## tetragonal SnTa₈ [I4/mmm, no. 139]
r²SCAN results
formation energy from the elements: -0.01 eV/atom

## orthorhombic Sn₃Si₆C [Imm2, no. 44], (100)-oriented surface, 7.8 Å thin film
MS-B86bl results
work function: 4.34 eV

## Ti5WZn2 [I4/mmm], (100) surface, 6.8 Å film
HSE06 results
computed E_gap: 0.00 eV

## In2GaAlP4 [I-42m]
HSE06 results
computed largest E_g near the Fermi energy: 2.218 eV
computed HOMO-LUMO energy gap ΔE_HL: 2.218 eV
measured: Al0.25Ga0.25In0.5P (alloy, F-43m): band gap = 2.25 eV (disordered alloy, at direct-indirect crossover composition)